{"formula": "Cd3Hg3S2Se4", "sg": "P1", "xc": "optB88-vdW", "ΔH_mix relative to Cd3SSe2 (Cc) and Hg3SSe2 (Cc) [meV atom⁻¹]": 2.957}